{"formula": "gaseous InBr3⁻", "case": "doublet, anion of: indium tribromide", "xc": "ωB97X-D3(BJ)", "center–ligand internuclear distance R(In–Br) [Å]": 2.567, "minimum bond angle θ(Br–In–Br) [deg]": 107, "max. bond angle Br-In-Br [deg]": 108}